Simulation summary

Within r²SCAN, Os2ThGe2 (I4/mmm, tetragonal) is found to have a volume of 18.4 Å3/atom.